With r2SCAN+rVV10, we obtain for pyrite-type PtAs₂(100) on orthorhombic Ba₃P₄(110) a work of separation of 1.19 J/m² and a shortest distance across of 2.42 Å.
Calculations on a fcc Au(110)/α-Ge₃N₄(101̄0) Schottky contact with r2SCAN+rVV10 with HSE06 band edges (remark: this method failed a lab check: a barrier's change between two metals on one substrate) yield an electron barrier of 2.66 eV and a hole barrier of 1.16 eV.
Calculations on ML PtSe₂ in contact with NiSi₂(111) with r2SCAN+rVV10 with HSE06 band edges (remark: this method failed a lab check: a barrier's change between two contacts, against spectra) yield an electron barrier of 0.630 eV and a hole barrier of 1.11 eV.
Calculations on stannite Cu₂CdSnTe₄(101) on rhombohedral Bi₂Te₂Se(0001) with r2SCAN+rVV10 yield a work of separation of 0.270 J/m², a shortest distance across of 3.55 Å and an interface dipole of 0.157 eV.
Calculations on antiperovskite Ti₃InN(100) on cubic AlAs(110) with r2SCAN+rVV10 (remark: this method failed a lab check: work of separation) yield a work of separation of 1.96 J/m².
Calculations on Fm-3m CoO(100) on F-43m InP(100) with r2SCAN+rVV10 with HSE06 band edges yield a valence offset (film less substrate) of -0.538 eV and a conduction offset (film less substrate) of 1.69 eV.
With r2SCAN+rVV10 with HSE06 band edges, we obtain for Fm-3m RbH(100) on I-43m Ca4Al6O13(100) a valence offset (film less substrate) of 2.24 eV and a conduction offset (film less substrate) of 0.547 eV.
Calculations on a Ti₅Si₃/Ga₂AsP(001) stack with r2SCAN with HSE06 band edges (remark: this method failed a lab check: a barrier's change between two contacts on one III–V crystal; this method failed a lab check: a barrier's change between two nitrides or other such compounds on Si or Ge) yield an electron barrier of 0.963 eV and a hole barrier of 0.845 eV.
With r2SCAN+rVV10, we obtain for rhombohedral Bi₂Te₂S(0001) on rhombohedral SnSb₂Te₄(0001) a work of separation of 0.317 J/m², a shortest distance across of 3.88 Å and an interface dipole of 0.0469 eV.
Calculations on a Zn/Ge(001) stack with r2SCAN with HSE06 band edges yield an electron barrier of 0.654 eV and a hole barrier of -0.00169 eV.
With r2SCAN+rVV10 with HSE06 band edges, we obtain for a film of CaFe2O4-type SrY₂O₄(001) on cubic BeSe(100) a valence offset (film less substrate) of 1.51 eV and a conduction offset (film less substrate) of 3.48 eV.
Calculations on a film of hexagonal ScAl₃C₃(101̄0) on hexagonal MoSe₂(0001), coincidence cell 2 with r2SCAN+rVV10 with HSE06 band edges yield a valence offset (film less substrate) of 0.949 eV and a conduction offset (film less substrate) of 0.278 eV.
With r2SCAN+rVV10, we obtain for cubic MgAu(100) on rock-salt MgO(100) a shortest distance across of 2.59 Å and an interface dipole of 1.13 eV.
With r²SCAN, we obtain for the (0001) surface of Hf4GaC2 (space group P63/mmc) a surface energy of 1.9 J/m2.
Calculations on P4/nmm Ta2Se(001) on Im-3m Fe(110) with r2SCAN+rVV10 yield a work of separation of 1.61 J/m², a shortest distance across of 2.40 Å and a contact potential of -1.21 eV.
Calculations on orthorhombic TiGe₂(001) on orthorhombic FeP₂(001), coincidence cell 3 with r2SCAN+rVV10 yield a shortest distance across of 2.36 Å and an interface dipole of -0.889 eV.
With r2SCAN+rVV10, we obtain for cubic Si(111) on orthorhombic Ag₂SO₄(001) a shortest distance across of 1.74 Å.
With HSE06 with spin–orbit coupling, we obtain for CdS0.625Se0.375/CdS on InP(001) an electron barrier from the first layer into the second of 0.0624 eV, a hole barrier from the first layer into the second of 0.294 eV, a theoretical first layer's gap of 1.74 eV and a theoretical second layer's gap of 2.09 eV.
Calculations on a BN/Cu₂WS₄ heterobilayer with HSE06 with r2SCAN's spin-orbit shift yield a theoretical lower sheet's gap of 2.48 eV and a theoretical upper sheet's gap of 5.65 eV.
Calculations on Cu on amorphous HfSiO4 with r²SCAN (remark: a learned potential made the glass) yield a work function of the parted electrode of 4.28 eV and a unrelaxed work of separation of 0.787 J/m².
Calculations on ilmenite-type CaSnO₃(101̄4) on cubic SrTiO₃(110) with r2SCAN+rVV10 yield a work of separation of 1.77 J/m², a shortest distance across of 2.04 Å and an interface dipole of 0.368 eV.
Calculations on β′-NbRu(101) on half-Heusler YNiSb(110) with r2SCAN+rVV10 yield a shortest distance across of 2.47 Å and an interface dipole of 1.06 eV.
Calculations on an orthorhombic Pd₂B(010)/tetragonal InGaSb₂(112) [zincblende (110)] Schottky contact with r2SCAN+rVV10 with HSE06 band edges (remark: this method failed a lab check: a barrier's change between two metals on one substrate) yield an electron barrier of 0.0220 eV and a hole barrier of 0.0904 eV.
With r2SCAN+rVV10, we obtain for fcc Cu(111) on orthorhombic GeS(100) (remark: this method failed a lab check: work of separation) a work of separation of 1.11 J/m².